First-principles data

clean (001) surface of germanium with 2×1 periodicity, reaction SiHCl3(g) → SiCl3* + H* (dissociative adsorption; SiCl3 goes to the Sn atom and H to the Ge atom) at neighbouring atoms of two dimers in one row (bare Ge and bare Sn), 2.56 nm² simulation cell
functional: r²SCAN+rVV10
TS distance between the Si and Sn atoms that become bonded: 2.82 Å
TS distance between the H and Ge atoms that become bonded: 1.79 Å
d(Si–H) at the TS (bond cleaved): 1.71 Å
lower limit of the transition-state imaginary frequency: 55 cm^-1